Computed values

W growth on W(110) by thermal ALD, half-cycle A: WBr₅, half-cycle B: SiH(CH₃)₃, doses: 10 Pa for 2 s then 100 Pa for 10 s, with 5 s purges | a mean-field microkinetic model on RPBE//rev-vdW-DF2 (worse than guessing on published processes) (remark: this model missed its lab check; saturation is unsure, as dense layers rebuild the surface; no growth of W, with solid C favoured; that may be false, as this functional puts deposition too far uphill) | net growth per cycle of tungsten at a deposition temperature of 100 °C 0.00 atoms/nm² | net growth per cycle of tungsten at a deposition temperature of 200 °C 0.00 atoms/nm² | net growth per cycle of tungsten at a deposition temperature of 300 °C 0.00 atoms/nm² | net growth per cycle of tungsten at a deposition temperature of 400 °C 0.00 atoms/nm²